DFT results

With r2SCAN with HSE06 band edges, we obtain for a Re-on-Ga substitution (Re_Ga) in Ga7AlAs8 [F-43m] (chemically ordered alloy, host site 4a with 4-fold As coordination, d_avg = 2.46 Å, in the growth limit that most favors the defect, μ_Re = 0 eV and μ_Ga = -0.75 eV vs. the elements) (remark: not checked against measurements) a formation energy at the VBM for charge state +2 of 2.03 eV, a formation energy at the VBM for charge state +1 of 2.03 eV, a formation energy at the VBM for charge state 0 of 2.36 eV, a formation energy at the VBM for charge state -1 of 3.86 eV and a formation energy with the Fermi level at midgap of 2.36 eV. Calculations on the reaction Si-H + H2 → Si-H + H2 of one molecule with one Si-H bond in hydrogenated amorphous silicon carbonitride (a-SiCN:H, 21 at.% H, Si46N32C26H28 cell) (reaction at Si having 1 Si–H, 2 Si–N and 1 Si–C bonds, cleaving a representative 1.49 Å bond to H that is coordinated to 1 Si) with PBE0-D3(BJ) on r2SCAN+rVV10 geometries (remark: the same calculation in r2SCAN+rVV10 missed its lab check on reaction energies; the glass is a bond-switching model; this glass's gap and easiest reactions may be those of defects; an exchange, so it measures only a rearrangement of the glass) yield a final-state energy relative to the free reactant molecule and pristine glass (by-product in the gas phase, negative if exoergic) of 0.00 eV. With PBEsol on r2SCAN geometries, we obtain for an Hf atom inserted into amorphous Ni55W45 (initially placed in the largest voids and relaxed, averaged over sites) (remark: the same calculation in r2SCAN missed its lab check; a learned potential made the glass; single hops understate the barrier to diffusion) a lowest single-hop migration barrier of 2.85 eV. Calculations on an O atom (bonded to 3 In; to 3 In and 1 Ga without the defect; 2.69 Å from the defect) at interstitial H (charge -1; as a hydroxyl; nearest metals Ga at 2.3 Å, In at 2.4 Å, Ga at 2.6 Å, In at 2.6 Å and In at 3.4 Å) in amorphous In-Ga oxide (In:Ga = 3:1) with r2SCAN (remark: not checked against measurements; a learned potential made the glass; it may ionize in a larger cell; metals trap two of the electrons, and in HSE06 such forms are almost never as stable as charge +1; without the cell's charged background, about 0.2 eV higher per unit of positive charge; with the core hole its sign may differ) yield an initial-state O 1s core-level binding energy shift relative to the O average in the defect-free film of -0.69 eV and an initial-state O 1s core-level binding energy shift relative to the same atom in the defect-free structure of -0.68 eV. With r2SCAN, we obtain for an O atom (bonded to 2 In and 2 Ga; to 2 In and 1 Ga without the defect; 2.57 Å from the defect) at an O vacancy holding one H (charge -1; as H on metal; the missing O was bonded to 2 In and 2 Ga; nearest metals In at 1.6 Å, In at 2.0 Å, Ga at 2.2 Å, Ga at 3.0 Å and Ga at 3.3 Å) in non-crystalline In-Ga oxide of metal composition In:Ga = 2:1 (remark: not checked against measurements; a learned potential made the glass; it may ionize in a larger cell; metals trap two of the electrons, and in HSE06 such forms are almost never as stable as charge +1; includes a lasting rearrangement of the glass; without the cell's charged background, about 0.2 eV higher per unit of positive charge; with the core hole its sign may differ) an initial-state O 1s core-level binding energy shift relative to the O average in the defect-free film of -0.24 eV and an initial-state O 1s core-level binding energy shift relative to the same atom in the defect-free structure of -0.12 eV. With rev-vdW-DF2, we obtain for the reaction SiH3N(CH3)2* → N(CH3)2* + SiH3* on Si-terminated TaSi2(10-12) precovered with 11.8 Si per nm² (1.53 nm² cell) (remark: this method missed its lab check on clean surfaces' barriers; it binds differently on the clean surface) a TS energy shift, covered minus clean surface, gas-referenced of 0.80 eV. Calculations on an F atom (in C5HCuF6O2; bonded to C; one of 6 alike) of the adsorbed product of the step Si-H* + Cu(hfac)2 → Si-Cu(hfac)* + Hhfac on hydrogen-passivated Si(100)-2×1 surface with a single H on every dimer atom (0.85 nm⁻² coverage) with r2SCAN on r2SCAN+rVV10 geometries (remark: the product may have lower forms) yield an initial-state Bader charge of F (no core hole) of -0.67 e, a Bader charge on core-ionised F, counting the hole's positive charge of 0.07 e, an increase in the adsorbate's Bader electron population with the core hole (an overestimate of the charge transfer) of 0.17 and a range of initial-state F 1s core-level shifts among like atoms (max − min) of 0.17 eV. With ωB97M-V//ωB97X-D3(BJ), we obtain for the gas-phase dissociation GaMe2(hmds)⁻ → GaMe(hmds)⁻ + CH3 (hmds: bis(trimethylsilyl)amido) (remark: not checked against measurements) a dissociation energy (T = 0 K) of 1.77 eV. With PBEsol ΔSCF on HSE06 geometries, we obtain for an Al atom (bonded to 5 O at 1.80 to 1.92 Å; 2.3 Å from the defect's centre; 2.1 Å into the amorphous Al2O3 from the interface) at an O vacancy with added F (charge +1; 2.1 Å into the amorphous Al2O3 from the interface) in a stack of a-Al2O3-coated a-InGaZn4O7 (remark: atoms' shifts narrowly missed their lab check; one small model of the interface; the frozen core made Al's shifts 12% off in test molecules) a ΔEB(Al 2p) relative to the same atom in the defect-free system of 0.54 eV, an Al 2p ΔBE, initial-state part (with defect minus without, same atom) of 0.48 eV and a final-state (screening) contribution to the Al 2p binding energy shift relative to the same atom in the defect-free structure of 0.06 eV. With ωB97X-D3(BJ), we obtain for the gas-phase protolysis WHCp2(OH) + H2O → WCp2(OH)2 + H2 a length of the newly formed W–O bond in the first product of 2.04 Å, a Mayer bond index for the W-O bond formed in the first product of 0.95, a first product's Hirshfeld charge on tungsten of 0.43 e, a length of the new H-H bond in the second product of 0.76 Å and a H–H Mayer bond order (newly formed bond, second product) of 1.00. With HSE06, we obtain for a N-on-O substitution adjacent to H at an interstitial site (N_O–H_i) in cubic indium oxide (total magnetization (μB): 1 for q = +1, 0 for q = 0, metastable minimum for q = +1) (remark: one charge is never the lowest (negative U); such barriers missed their lab check, and real ones can be far lower) a classical electron capture barrier at charge +1 from the configuration coordinate diagram of 0.14 eV and a nonradiative electron capture barrier in the Marcus approximation, charge state +1 before capture of 0.26 eV. With DD-RSH-CAM, we obtain for a Ni-on-Hf substitution (Ni_Hf) in hafnon (hafnium silicate) (remark: this method missed its lab check) a most positive stable charge of 2 e. Calculations on GaSb (F-43m) at 6.25% Ge occupancy of the Sb site (1.1×10²¹ Ge atoms per cm³) (neutral dopant repeated periodically, cell clamped at the dopant-free r2SCAN+rVV10 lattice, SO coupling ignored) with r2SCAN (remark: not checked against measurements) yield a free holes per dopant of 1. Calculations on a Ga atom (with a share of the trapped electrons; neighbours O at 1.86, 1.99 and 2.04 Å; nearest metal Zn at 2.56 Å; 3.43 Å from the defect) at interstitial H (charge -1; as a hydroxyl; nearest metals Ga at 2.4 Å, Ga at 2.4 Å, Ga at 2.7 Å, Zn at 2.8 Å and Ga at 3.1 Å) in non-crystalline Ga-Zn oxide of metal composition Ga:Zn = 2:1 with HSE06 ΔSCF on r2SCAN geometries (remark: not checked against measurements; a learned potential made the glass; metals trap two of the electrons; includes a lasting rearrangement of the glass; without the cell's charged background, about 0.2 eV higher per unit of positive charge) yield a Ga 2p chemical shift in binding energy, referenced to the average of all Ga sites in the defect-free film of -0.73 eV. Calculations on a Ga atom (bonded to 4 O; 2.80 Å from the defect) at interstitial H (charge -1; as H on metal; nearest metals Ga at 1.7 Å, In at 2.2 Å, Ga at 2.8 Å, Zn at 2.9 Å and In at 3.0 Å) in amorphous oxide with a metal composition of In:Ga:Zn = 2:3:1 with r2SCAN (remark: such values missed their lab check; a learned potential made the glass; usually not the lowest form at this charge; includes a lasting rearrangement of the glass) yield a ⁷¹Ga quadrupolar coupling constant C_Q of 12.9 MHz and an electric field gradient asymmetry parameter of 0.89. Calculations on the surface reaction Ti(CH3)Cl3* + H* ⟶ Ti(CH3)Cl2* + HCl* on the Si/Ti-terminated Ti5Si3(0001) slab with harmonic transition-state theory on rev-vdW-DF2 (remark: this method missed its lab check on barriers; the program warned about an electronic state; probably too high; no saddle, and the path may rise further) yield a log10 k_fwd (s⁻¹ per site, unit coverages) at 200 °C of -21.4, a log10 k_fwd (s⁻¹ per site, unit coverages) at 300 °C of -15.4, a log10 k_fwd (s⁻¹ per site, unit coverages) at 400 °C of -11.1 and a log10 of the site-normalized backward rate constant in s⁻¹ at unit coverages, 300 °C of -1.6.